A (010)-oriented film of MgOsO4 (~13 Å slab cut parallel to {110} of the tetragonal parent structure, with S occupying the outermost O sites) was studied in DFT-r2SCAN, where its net moment equals 0.12 μB/atom.
Ca3Mg5C16 [Fmmm] was studied in DFT-r2SCAN, where its volume equals 14.5 Å³/atom.
An As_Ga center in MgPt5Ga [P4/mmm] (1/4 substitution) was studied in DFT-r2SCAN, where its lattice constant a equals 3.923 Å, its lattice constant c equals 7.223 Å, its mean distance from the doped site to its 8 nearest neighbours equals 2.538 Å and its change in volume per atom equals -0.134 %.
Within r2SCAN+D3(BJ), a V_Al^{0} center (site 2 of 4) in ordered Sc0.25Ga0.125Al0.625N [Cm] (supercell of 64 atoms) is found to have a net spin moment of the cell of 3 μB and a largest spin moment on one atom of 0.620 μB.
Ir8Rh [I4/mmm] was studied in DFT-PBEsol, where its density of states within about 0.2 eV of the Fermi level equals 0.916 states/eV per atom.
the HfTiCu (110) surface [P4/nmm] (slab thickness = 4.3 Å) was studied in DFT-r2SCAN, where its surface energy equals 2.03 J/m2.
Within DFT-r2SCAN, MgHfNiZn [F-43m] is found to have a volume of 15.7 Å³/atom.
Ge substituting for Al in InAlPAs [I212121] (1 in 8) was studied in MACE-MPA-0 (machine-learned potential), where its substitution energy equals 1.46 eV.
the SrIn2I4 (100) surface [C2/m] (slab thickness = 18.2 Å) was studied in DFT-PBEsol, where its ionization energy equals 5.57 eV.
ZnSe was studied in r2SCAN0, where its calculated widest gap near the Fermi level equals 3.411 eV and its calculated gap between filled and empty levels equals 3.411 eV. As measured, it has a band gap of 2.8 eV (0 K).
Within DFT-r2SCAN, Zr substituting for Sc in ScNi4As2 [P42/mnm] (1 in 4) is found to have a density of states within about 0.4 eV of the Fermi level of 0.702 states/eV per atom.
ZrPd5In4 [P4/mmm] was studied in DFT-PBEsol, where its bulk modulus equals 132 GPa.
Within r2SCAN+SOC, a Ga_Mg center (site 1 of 4) in Mg9In2Al [P4/mmm] (1/36 substitution) is found to have a density of states within about 0.4 eV of the Fermi level of 0.378 states/eV per atom.
the SrAgZn2In (100) surface [Imm2] (slab thickness = 8.7 Å) was studied in r2SCAN+SOC (remark: doubtful: it includes the strain energy of another functional's geometry), where its surface energy equals 0.80 J/m2.
Within DFT-PBEsol, a (100)-oriented film of Li5CuO4 (about 10 Å thick, orientation given in the ordered crystal's axes, with potassium in place of the outermost lithium) is found to have an ionization energy of 1.32 eV.
the Ca2WO5 (001) surface [C2] (slab thickness = 5.4 Å) was studied in DFT-r2SCAN, where its calculated smallest direct gap equals 3.992 eV.
Within WC, Ca2ZnGa6 [C2/m] is found to have a density of states within about 0.2 eV of the Fermi level of 0.326 states/eV per atom.
A (10-10)-oriented film of Sc6MnAs2 (thickness ≈ 12 Å, indices referred to the ordered cell) was studied in HSE03, where its work function equals 2.92 eV.
RuRhAl4 [Cmmm] was studied in PBEsol+DMFT, where its largest lasting moment of a d shell in the paramagnet equals 0.228 μB, its largest instantaneous moment of a d shell equals 1.403 μB and its mass enhancement of the quasiparticles equals 1.245.
Ge substituting for Al (site 2 of 3) in FeAl6 [Cmcm] (1 in 24) was studied in DFT (LDA), where its density of states within about 0.4 eV of the Fermi level equals 0.354 states/eV per atom.
A C_i^{0} center in Mg6In2Ga [P-62m] (supercell size: 27 atoms, reference: pure elements) was studied in vdW-DF-cx (remark: doubtful: it includes the strain energy of another functional's geometry), where its defect formation energy equals 2.14 eV.
Within DFT-HSE06, Ag5Al3 [R3m] is found to have a density of states within about 0.2 eV of the Fermi level of 0.292 states/eV per atom.
Within DFT (LDA), the CsTlF2 (001) surface [C2/m] (slab thickness = 10.8 Å) is found to have an electron affinity of 2.22 eV.
the TiNb2Ru3 (101) surface [P4/mmm] (slab thickness = 11.6 Å) was studied in DFT-r2SCAN, where its work function equals 4.13 eV.